Computed values

Crystal & Symmetry & Functional & Result \\
\hline
Li4PdCrO6 & No. 5 & r²SCAN & nearest neighbours (Cr–O) 1.89 Å; nearest neighbours (Pd–O) 1.99 Å; nearest neighbours (Li–O) 2.04 Å \\
Ni3Sb5Te & No. 10 & r²SCAN & nearest neighbours (Ni–Sb) 2.54 Å; nearest neighbours (Ni–Te) 2.54 Å \\
Pd3Au & No. 139 & r²SCAN & nearest neighbours (Pd–Au) 2.80 Å; nearest neighbours (Pd–Pd) 2.80 Å \\
La3PdPt3 & No. 44 & r²SCAN & nearest neighbours (Pd–Pt) 2.64 Å; nearest neighbours (Pt–Pt) 2.84 Å; nearest neighbours (La–Pt) 2.97 Å \\
BaSc2Ge3O10 & P21/m & r²SCAN & nearest neighbours (Ge–O) 1.73 Å; nearest neighbours (Sc–O) 2.06 Å; nearest neighbours (Ba–O) 2.69 Å \\
Ta2CrMn3 & R-3m & r²SCAN & nearest neighbours (Cr–Mn) 2.42 Å; nearest neighbours (Ta–Mn) 2.81 Å \\
CaBi3Se6 & No. 11 & r²SCAN+rVV10 & nearest neighbours (Bi–Se) 2.76 Å; nearest neighbours (Ca–Se) 3.02 Å \\
C9H6BrNO2 & No. 14 & r²SCAN+rVV10 & nearest neighbours (H–O) 1.01 Å; nearest neighbours (H–N) 1.02 Å; nearest neighbours (C–H) 1.08 Å; nearest neighbours (C–O) 1.25 Å; nearest neighbours (C–N) 1.35 Å; nearest neighbours (C–C) 1.38 Å \\
La9Mg5Ni4 & No. 123 & r²SCAN & nearest neighbours (La–Ni) 2.81 Å; nearest neighbours (Mg–Mg) 3.21 Å; nearest neighbours (La–Mg) 3.46 Å \\
La2PS & R-3m & r²SCAN+rVV10 & nearest neighbours (La–P) 2.96 Å; nearest neighbours (La–S) 3.00 Å \\
Y3Co2Ga9 & No. 71 & r²SCAN & nearest neighbours (Ga–Ga) 2.51 Å; nearest neighbours (Co–Ga) 2.53 Å; nearest neighbours (Y–Co) 2.93 Å; nearest neighbours (Y–Ga) 3.02 Å \\
Cu2InBr8 & C2/m & r²SCAN+rVV10 & nearest neighbours (Cu–Br) 2.32 Å; nearest neighbours (In–Br) 2.65 Å \\
Cs3CuZn2F9 & No. 12 & r²SCAN+U & nearest neighbours (Cu–F) 1.86 Å; nearest neighbours (Zn–F) 1.98 Å; nearest neighbours (Cs–F) 2.94 Å \\
NaPd6Si4 & No. 187 & r²SCAN & nearest neighbours (Pd–Si) 2.42 Å; nearest neighbours (Na–Si) 3.00 Å \\
TbPS4 & I41/acd & r²SCAN & nearest neighbours (P–S) 2.03 Å; nearest neighbours (Tb–S) 2.83 Å \\
ZrAg2 & No. 191 & r²SCAN & nearest neighbours (Ag–Ag) 2.75 Å; nearest neighbours (Zr–Zr) 2.84 Å \\